Computed values

Compound	Functional	Remark	Reaction energy (each species adsorbed separately) [eV]
the reaction SiCl2OCH(CH3)2* → SiClOCH(CH3)2* + Cl* on Si/Ti-terminated C54-TiSi2(131) (axes a < b < c)	RPBE//rev-vdW-DF2	not checked against measurements	-0.96